{"compound": "monoclinic (P21/c) ZrO2 where La and Si occupy 6.25% and 3.12% of the cation sites and compensating vacancies occupy 1.56% of the O sites", "system": "unstressed, disorder represented by a single Zr29La2SiO63 quasirandom cell", "method": "HSE06 on r2SCAN+rVV10 geometries", "remark": "not checked against measurements; the monoclinic phase is strongly distorted", "energy relative to the polar orthorhombic Pca2_1 phase [meV per formula unit]": -47.2}
{"compound": "antipolar Pbca polymorph of ZrO2 containing 3.12% aluminum in its cation sublattice and 1.56% fluorine in its anion sublattice", "system": "unstressed, disorder represented by a single Zr31AlO63F quasirandom cell", "method": "DFT (PBEsol)", "remark": "not checked against measurements", "energy relative to the polar orthorhombic Pca2_1 phase [meV per formula unit]": -1.0}
{"compound": "m-HfO2 (space group P21/c) with substitutional Al at 12.5% of cation sites and F at 6.25% of anion sites", "system": "unstressed, disorder represented by a single Hf28Al4O60F4 quasirandom cell", "method": "r2SCAN+rVV10", "remark": "not checked against measurements; a more distorted form of the stress-free polar phase is lower", "energy relative to the polar orthorhombic Pca2_1 phase [meV per formula unit]": -57.0}
{"compound": "yttrium–gallium co-doped tetragonal Hf0.5Zr0.5O2 (P42/nmc), on 6.25% and 6.25% of cation sites respectively, with 3.12% of O sites vacant as compensation", "system": "unstressed, disorder represented by a single Hf14Zr14Y2Ga2O62 quasirandom cell", "method": "DFT (PBEsol)", "remark": "the same calculation in r2SCAN+rVV10 missed its lab check", "energy relative to the polar orthorhombic Pca2_1 phase [meV per formula unit]": -22.8}
{"compound": "monoclinic (P21/c) Hf0.5Zr0.5O2 where Y and Gd occupy 3.12% and 3.12% of the cation sites and compensating vacancies occupy 1.56% of the O sites", "system": "unstressed, disorder represented by a single Hf15Zr15YGdO63 quasirandom cell", "method": "DFT-LDA", "remark": "not checked against measurements", "energy relative to the polar orthorhombic Pca2_1 phase [meV per formula unit]": -29.7}
{"compound": "t-HfO2:Y (P42/nmc) with 12.5% Y on the cation sublattice and 3.12% charge-compensating V_O on the O sublattice", "system": "unstressed, disorder represented by a single Hf28Y4O62 quasirandom cell", "method": "r2SCAN meta-GGA", "remark": "the same calculation in r2SCAN+rVV10 missed its lab check; the tetragonal cell is distorted, and is tetragonal only on average", "energy relative to the polar orthorhombic Pca2_1 phase [meV per formula unit]": -3.7}
{"compound": "tetragonal (P42/nmc) Hf0.5Zr0.5O2 doped with Ge on 6.25% of the cation sites, plus uncompensated vacancies on 1.56% of the O sites", "system": "unstressed, disorder represented by a single Hf15Zr15Ge2O63 quasirandom cell", "method": "HSE06 on r2SCAN+rVV10 geometries", "remark": "the same calculation in r2SCAN+rVV10 missed its lab check; the tetragonal cell is distorted, and is tetragonal only on average", "energy relative to the polar orthorhombic Pca2_1 phase [meV per formula unit]": 2.6}
{"compound": "cation–anion co-doped tetragonal Hf0.5Zr0.5O2 (P42/nmc) with V on 6.25% of cation sites and N on 3.12% of anion sites", "system": "unstressed, disorder represented by a single Hf15Zr15V2O62N2 quasirandom cell", "method": "DFT (PBEsol)", "remark": "the same calculation in r2SCAN+rVV10 missed its lab check", "energy relative to the polar orthorhombic Pca2_1 phase [meV per formula unit]": 21.7}
{"compound": "HfO2:Al,Ta (3.12 and 3.12 cat%, respectively) in the monoclinic P21/c phase", "system": "unstressed, disorder represented by a single Hf30AlTaO64 quasirandom cell", "method": "r2SCAN meta-GGA", "remark": "not checked against measurements", "energy relative to the polar orthorhombic Pca2_1 phase [meV per formula unit]": -64.5}
{"compound": "t-Hf0.5Zr0.5O2:Sc (P42/nmc) with 6.25% Sc on the cation sublattice and 1.56% charge-compensating V_O on the O sublattice", "system": "unstressed, disorder represented by a single Hf15Zr15Sc2O63 quasirandom cell", "method": "DFT (PBEsol)", "remark": "the same calculation in r2SCAN+rVV10 missed its lab check", "energy relative to the polar orthorhombic Pca2_1 phase [meV per formula unit]": 32.1}
{"compound": "tetragonal P42/nmc HfO2 with Sn substituting 6.25% of the cations", "system": "unstressed, disorder represented by a single Hf30Sn2O64 quasirandom cell", "method": "HSE06 on r2SCAN+rVV10 geometries", "remark": "the same calculation in r2SCAN+rVV10 missed its lab check", "energy relative to the polar orthorhombic Pca2_1 phase [meV per formula unit]": 64.6}
{"compound": "tetragonal HfO2 in P42/nmc with Mo at 12.5% of the cation sites and cation vacancies at 6.25% of the cation sites for charge neutrality", "system": "unstressed, disorder represented by a single Hf26Mo4O64 quasirandom cell", "method": "r2SCAN+rVV10", "remark": "this method missed its lab check; the tetragonal cell is distorted, and is tetragonal only on average", "energy relative to the polar orthorhombic Pca2_1 phase [meV per formula unit]": 1.2}
{"compound": "t-ZrO2:Dy (P42/nmc) with 18.8% Dy on the cation sublattice and 4.69% charge-compensating V_O on the O sublattice", "system": "unstressed, disorder represented by a single Zr26Dy6O61 quasirandom cell", "method": "r2SCAN+rVV10", "remark": "this method missed its lab check; the polar phase is strongly distorted; a more distorted form of the stress-free polar phase is lower; nearer to cubic than to tetragonal", "energy relative to the polar orthorhombic Pca2_1 phase [meV per formula unit]": -74.1}
{"compound": "lanthanum–aluminum co-doped tetragonal Hf0.5Zr0.5O2 (P42/nmc), on 3.12% and 3.12% of cation sites respectively, with 1.56% of O sites vacant as compensation", "system": "unstressed, disorder represented by a single Hf15Zr15LaAlO63 quasirandom cell", "method": "HSE06 on r2SCAN+rVV10 geometries", "remark": "the same calculation in r2SCAN+rVV10 missed its lab check; the tetragonal cell is distorted, and is tetragonal only on average", "energy relative to the polar orthorhombic Pca2_1 phase [meV per formula unit]": 0.2}
{"compound": "t-ZrO2:Fe (P42/nmc) with 18.8% Fe on the cation sublattice and 4.69% charge-compensating V_O on the O sublattice", "system": "unstressed, disorder represented by a single Zr26Fe6O61 quasirandom cell", "method": "r2SCAN+rVV10", "remark": "this method missed its lab check; the tetragonal cell is distorted, and is tetragonal only on average; an electronic state is unsure", "energy relative to the polar orthorhombic Pca2_1 phase [meV per formula unit]": -36.2}
{"compound": "B-doped antipolar orthorhombic Pbca ZrO2 with 6.25% B on the cation sites and 1.56% charge-compensating O vacancies on the O sites", "system": "unstressed, disorder represented by a single Zr30B2O63 quasirandom cell", "method": "DFT (PBEsol)", "remark": "not checked against measurements", "energy relative to the polar orthorhombic Pca2_1 phase [meV per formula unit]": -3.0}
{"compound": "Sn-substituted ZrO2 in the antipolar orthorhombic Pbca structure (6.25% of cation sites) with uncompensated vacancies on 1.56% of the O sublattice", "system": "unstressed, disorder represented by a single Zr30Sn2O63 quasirandom cell", "method": "DFT (PBEsol)", "remark": "not checked against measurements", "energy relative to the polar orthorhombic Pca2_1 phase [meV per formula unit]": -5.8}
{"compound": "monoclinic ZrO2, space group P21/c, anion-doped with nitrogen (3.12% of anion sites) and containing 1.56% compensating oxygen vacancies", "system": "Zr32O61N2 cell at its equilibrium lattice parameters", "method": "HSE06 on r2SCAN+rVV10 geometries", "remark": "not checked against measurements", "energy relative to the polar orthorhombic Pca2_1 phase [meV per formula unit]": -70.0}
{"compound": "antipolar Pbca polymorph of HfO2 containing 12.5% vanadium in its cation sublattice and 6.25% nitrogen in its anion sublattice", "system": "unstressed, disorder represented by a single Hf28V4O60N4 quasirandom cell", "method": "HSE06 on r2SCAN+rVV10 geometries", "remark": "not checked against measurements", "energy relative to the polar orthorhombic Pca2_1 phase [meV per formula unit]": 41.0}
{"compound": "O-deficient, Mn-doped monoclinic HfO2 (P21/c), 3.12% of cation sites holding Mn and 1.56% of O sites empty for charge neutrality", "system": "unstressed, disorder represented by a single Hf31MnO63 quasirandom cell", "method": "r2SCAN meta-GGA", "remark": "not checked against measurements", "energy relative to the polar orthorhombic Pca2_1 phase [meV per formula unit]": -61.1}
{"compound": "monoclinic (P21/c) ZrO2 with Ti on 12.5% of the cation sites", "system": "stress-free, one quasi-random Zr28Ti4O64 cell", "method": "DFT-LDA", "remark": "not checked against measurements", "energy relative to the polar orthorhombic Pca2_1 phase [meV per formula unit]": -46.2}
{"compound": "Al/Gd co-doped HfO2 (3.12/3.12 cat.%, antipolar o-phase, Pbca) with 1.56% of its O sites vacant for charge balance", "system": "unstressed, disorder represented by a single Hf30AlGdO63 quasirandom cell", "method": "HSE06 on r2SCAN+rVV10 geometries", "remark": "not checked against measurements", "energy relative to the polar orthorhombic Pca2_1 phase [meV per formula unit]": -10.9}
{"compound": "O-deficient t-Hf0.75Zr0.25O2 (P42/nmc) with 1.56% of O sites vacant and uncompensated", "system": "unstressed, disorder represented by a single Hf24Zr8O63 quasirandom cell", "method": "DFT (PBEsol)", "remark": "the same calculation in r2SCAN+rVV10 missed its lab check", "energy relative to the polar orthorhombic Pca2_1 phase [meV per formula unit]": 60.7}
{"compound": "Hf0.5Zr0.5O2 + 3.12 at.% Ga + 3.12 at.% Ta (cation basis), orthorhombic Pbca, antipolar", "system": "unstressed, disorder represented by a single Hf15Zr15GaTaO64 quasirandom cell", "method": "DFT-LDA", "remark": "not checked against measurements", "energy relative to the polar orthorhombic Pca2_1 phase [meV per formula unit]": -12.9}
{"compound": "tetragonal P42/nmc ZrO2 with Ce substituting 9.38% of the cations", "system": "unstressed, disorder represented by a single Zr29Ce3O64 quasirandom cell", "method": "r2SCAN meta-GGA", "remark": "the same calculation in r2SCAN+rVV10 missed its lab check", "energy relative to the polar orthorhombic Pca2_1 phase [meV per formula unit]": 13.7}
{"compound": "nonpolar orthorhombic Pbcn polymorph of HfO2 at an Gd cation fraction of 6.25% and a compensating O-vacancy site fraction of 1.56%", "system": "unstressed, disorder represented by a single Hf30Gd2O63 quasirandom cell", "method": "r2SCAN meta-GGA", "remark": "not checked against measurements", "energy relative to the polar orthorhombic Pca2_1 phase [meV per formula unit]": 47.2}
{"compound": "Ti-substituted Hf0.5Zr0.5O2 (monoclinic, P21/c) with a Ti cation fraction of 6.25%", "system": "unstressed, disorder represented by a single Hf15Zr15Ti2O64 quasirandom cell", "method": "DFT (PBEsol)", "remark": "not checked against measurements", "energy relative to the polar orthorhombic Pca2_1 phase [meV per formula unit]": -60.0}
{"compound": "gadolinium–germanium co-doped tetragonal HfO2 (P42/nmc), on 12.5% and 6.25% of cation sites respectively, with 3.12% of O sites vacant as compensation", "system": "unstressed, disorder represented by a single Hf26Gd4Ge2O62 quasirandom cell", "method": "r2SCAN meta-GGA", "remark": "the same calculation in r2SCAN+rVV10 missed its lab check; the tetragonal cell is distorted, and is tetragonal only on average", "energy relative to the polar orthorhombic Pca2_1 phase [meV per formula unit]": -35.6}
{"compound": "antipolar orthorhombic Pbca HfO2 with an uncompensated oxygen-vacancy concentration of 3.12% of O sites", "system": "Hf32O62 cell at its equilibrium lattice parameters", "method": "r2SCAN+rVV10", "remark": "not checked against measurements", "energy relative to the polar orthorhombic Pca2_1 phase [meV per formula unit]": -19.8}
{"compound": "monoclinic P21/c phase of HfO2 with 12.5% of its cations replaced by Si plane by plane in adjacent cation planes normal to a of the polar phase", "system": "Hf28Si4O64 cell at its equilibrium lattice parameters", "method": "r2SCAN+rVV10", "remark": "not checked against measurements", "energy relative to the polar orthorhombic Pca2_1 phase [meV per formula unit]": -19.4}
{"compound": "antipolar Pbca HfO2 with cation-site fractions of 12.5% W and 6.25% compensating vacancies", "system": "unstressed, disorder represented by a single Hf26W4O64 quasirandom cell", "method": "r2SCAN+rVV10", "remark": "not checked against measurements", "energy relative to the polar orthorhombic Pca2_1 phase [meV per formula unit]": 2.1}
{"compound": "non-polar orthorhombic (Pbcn) HfO2 with In on 3.12% of the cation sites and Ta on 3.12% of the cation sites", "system": "stress-free, one quasi-random Hf30InTaO64 cell", "method": "r2SCAN+rVV10", "remark": "not checked against measurements", "energy relative to the polar orthorhombic Pca2_1 phase [meV per formula unit]": 55.4}